Computed values

Task: estimate the ωB97M-V//ωB97X-D3(BJ) result for the gas-phase dissociative ionization e⁻ + TiF4(OMe2) → TiF3(OMe2)⁺ + F + 2 e⁻ (remark: not checked against measurements).
Answer: Eth (thermochemical, 0 K) 12.39 eV

Task: estimate the B2GP-PLYP-D3(BJ)//ωB97X-D3(BJ) result for the gas-phase dissociative electron attachment e⁻ + CoH(chd) → CoH⁻ + chd (chd: 1,3-cyclohexadiene) (remark: not checked against measurements; spin-contaminated; a ground state's spin is unsure).
Answer: Eth (thermochemical, 0 K) 1.13 eV

Task: estimate the CCSD(T)//ωB97X-D3(BJ) result for the gas-phase dissociative ionization e⁻ + SiMe2(tBu) → SiMe2⁺ + tBu + 2 e⁻ (remark: not checked against measurements).
Answer: Eth (thermochemical, 0 K) 10.16 eV

Task: estimate the B2GP-PLYP-D3(BJ)//ωB97X-D3(BJ) result for NbO(OH)⁻ formation by electron attachment to gas-phase NbO2(OH) with loss of a neutral oxygen atom (remark: not checked against measurements; a ground state's spin is unsure).
Answer: Eth (thermochemical, 0 K) 5.94 eV

Q: What does ωB97M-V//ωB97X-D3(BJ) give for the gas-phase dissociative ionization e⁻ + Sn(hmds) → Sn⁺ + hmds + 2 e⁻ (hmds: bis(trimethylsilyl)amido) (remark: not checked against measurements)?
A: The Eth (thermochemical, 0 K) is 10.26 eV.

Task: estimate the B2GP-PLYP-D3(BJ)//ωB97X-D3(BJ) result for the gas-phase dissociative electron attachment e⁻ + Fe(C2Me2)(CO)3 → Fe(C2Me2)(CO)2⁻ + CO (C2Me2: 2-butyne) (remark: not checked against measurements; the double hybrid and the other functionals disagree).
Answer: Eth (thermochemical, 0 K) 1.34 eV

Q: What does r2SCAN-D4//ωB97X-D3(BJ) give for the gas-phase dissociative electron attachment e⁻ + Ru(EtCp)(CO)2 → Ru(EtCp)(CO)⁻ + CO (remark: not checked against measurements)?
A: The Eth (thermochemical, 0 K) is 1.29 eV.

Task: estimate the ωB97M-V//ωB97X-D3(BJ) result for the gas-phase ion-pair formation e⁻ + SiMe3(NEtMe) → SiMe2(NEtMe)⁺ + CH3⁻ + e⁻ (remark: not checked against measurements).
Answer: Eth (thermochemical, 0 K) 9.14 eV

Q: What does B2GP-PLYP-D3(BJ)//ωB97X-D3(BJ) give for the ionizing electron collision that splits a free ScBr molecule to give Br + Sc⁺ + 2e (remark: not checked against measurements; includes a large, rough spin-orbit shift; a ground state's spin is unsure)?
A: The Eth (thermochemical, 0 K) is 10.28 eV.

Q: What does r2SCAN-D4//ωB97X-D3(BJ) give for the gas-phase dissociative ionization e⁻ + Me2CO → CH3CO⁺ + CH3 + 2 e⁻ (parent molecule: acetone)?
A: The Eth (thermochemical, 0 K) is 10.36 eV.

Q: What does PBE0-D3(BJ)//ωB97X-D3(BJ) give for the gas-phase dissociative ionization e⁻ + BCl2(acac) → BCl2⁺ + acac + 2 e⁻ (acac: acetylacetonato) (remark: not checked against measurements)?
A: The Eth (thermochemical, 0 K) is 13.08 eV.

Q: What does ωB97M-V//ωB97X-D3(BJ) give for the gas-phase dissociative electron attachment e⁻ + Ir(allyl)(CO) → Ir(CO) + allyl⁻ (remark: not checked against measurements)?
A: The Eth (thermochemical, 0 K) is 2.39 eV.

Q: What does PBE0-D3(BJ)//ωB97X-D3(BJ) give for the gas-phase dissociative electron attachment e⁻ + borazine → H5B3N3 (SMILES [B]1NBNBN1) + H⁻ (remark: not checked against measurements)?
A: The Eth (thermochemical, 0 K) is 3.83 eV.

Task: estimate the B2GP-PLYP-D3(BJ)//ωB97X-D3(BJ) result for the gas-phase DEA reaction SiH3F + e⁻ → SiH2F + H⁻ (remark: not checked against measurements).
Answer: Eth (thermochemical, 0 K) 3.40 eV

Q: What does PBE0-D3(BJ)//ωB97X-D3(BJ) give for the gas-phase electron-impact dissociative ionization ZnH(NiPr2) + e⁻ → H⁺ + Zn(NiPr2) + 2e⁻ (remark: not checked against measurements)?
A: The Eth (thermochemical, 0 K) is 17.01 eV.

Task: estimate the r2SCAN-D4//ωB97X-D3(BJ) result for the gas-phase dissociative electron attachment e⁻ + GaCl(OEt) → Ga(OEt) + Cl⁻ (remark: not checked against measurements).
Answer: Eth (thermochemical, 0 K) -1.19 eV

Task: estimate the r2SCAN-D4//ωB97X-D3(BJ) result for the formation of the C2H5⁺/H⁻ ion pair in electron collisions with free C2H6 molecules (parent molecule: ethane) (remark: not checked against measurements).
Answer: Eth (thermochemical, 0 K) 11.65 eV

Task: estimate the ωB97M-V//ωB97X-D3(BJ) result for the gas-phase dissociative ionization e⁻ + Mo(NtBu)F → Mo(NtBu) + F⁺ + 2 e⁻ (remark: not checked against measurements; a ground state's spin is unsure).
Answer: Eth (thermochemical, 0 K) 23.62 eV

Q: What does r2SCAN-D4//ωB97X-D3(BJ) give for NbO⁻ formation by electron attachment to gas-phase NbOF with loss of a neutral fluorine atom (remark: not checked against measurements)?
A: The Eth (thermochemical, 0 K) is 4.98 eV.

Q: What does B2GP-PLYP-D3(BJ)//ωB97X-D3(BJ) give for the gas-phase dissociative ionization e⁻ + Ir(MeCp)2 → Ir(MeCp) + MeCp⁺ + 2 e⁻ (remark: not checked against measurements; a ground state's spin is unsure)?
A: The Eth (thermochemical, 0 K) is 12.86 eV.

Task: estimate the ωB97M-V//ωB97X-D3(BJ) result for the gas-phase dissociative electron attachment e⁻ + HNsBu2 → CH3CH2CH(CH3)NHC(CH3)CH2CH3 + H⁻ (parent molecule: di-sec-butylamine) (remark: not checked against measurements).
Answer: Eth (thermochemical, 0 K) 3.04 eV

Q: What does CCSD(T)//ωB97X-D3(BJ) give for the gas-phase dissociative ionization e⁻ + GeH2Me → GeHMe + H⁺ + 2 e⁻ (remark: not checked against measurements)?
A: The Eth (thermochemical, 0 K) is 15.99 eV.

Q: What does B2GP-PLYP-D3(BJ)//ωB97X-D3(BJ) give for the gas-phase dissociative ionization e⁻ + TaCl2(NMe2) → TaCl2 + NMe2⁺ + 2 e⁻ (remark: not checked against measurements; a ground state's spin is unsure; the ion is taken intact, though it has a lower isomer)?
A: The Eth (thermochemical, 0 K) is 12.98 eV.

Q: What does B2GP-PLYP-D3(BJ)//ωB97X-D3(BJ) give for the gas-phase dissociative ionization e⁻ + CuH(dmap) → Cu(dmap) + H⁺ + 2 e⁻ (dmap: 1-dimethylamino-2-propoxo) (remark: not checked against measurements)?
A: The Eth (thermochemical, 0 K) is 15.23 eV.

Q: What does PBE0-D3(BJ)//ωB97X-D3(BJ) give for the gas-phase dissociative electron attachment e⁻ + IrCp2 → IrCp⁻ + Cp (remark: not checked against measurements)?
A: The Eth (thermochemical, 0 K) is 3.46 eV.

Q: What does ωB97M-V//ωB97X-D3(BJ) give for the gas-phase dissociative ionization e⁻ + MnH(CO) → Mn(CO)⁺ + H + 2 e⁻ (remark: not checked against measurements)?
A: The Eth (thermochemical, 0 K) is 9.26 eV.

Task: estimate the B2GP-PLYP-D3(BJ)//ωB97X-D3(BJ) result for the gas-phase dissociative electron attachment e⁻ + OSiMe3 → SiMe3⁻ + O (parent molecule: trimethylsiloxyl radical) (remark: not checked against measurements).
Answer: Eth (thermochemical, 0 K) 4.08 eV

Task: estimate the r2SCAN-D4//ωB97X-D3(BJ) result for the gas-phase ion-pair formation e⁻ + Ta(iPr)Cl4 → TaCl4⁻ + iPr⁺ + e⁻ (remark: not checked against measurements; a ground state's spin is unsure).
Answer: Eth (thermochemical, 0 K) 7.68 eV

Task: estimate the B2GP-PLYP-D3(BJ)//ωB97X-D3(BJ) result for the gas-phase dissociative electron attachment e⁻ + BEtCl2 → BEtCl⁻ + Cl (remark: not checked against measurements).
Answer: Eth (thermochemical, 0 K) 4.57 eV

Task: estimate the B2GP-PLYP-D3(BJ)//ωB97X-D3(BJ) result for the gas-phase electron-impact dissociative ionization SiHBr2 + e⁻ → H⁺ + SiBr2 + 2e⁻ (remark: not checked against measurements).
Answer: Eth (thermochemical, 0 K) 15.58 eV

Q: What does PBE0-D3(BJ)//ωB97X-D3(BJ) give for the gas-phase dissociative ionization e⁻ + SiMe3(iPr) → SiMe3 + iPr⁺ + 2 e⁻ (remark: not checked against measurements)?
A: The Eth (thermochemical, 0 K) is 10.77 eV.

Q: What does CCSD(T)//ωB97X-D3(BJ) give for SiBrI2⁻ formation by electron attachment to gas-phase SiBrI3 with loss of a neutral iodine atom (remark: not checked against measurements)?
A: The Eth (thermochemical, 0 K) is -0.42 eV.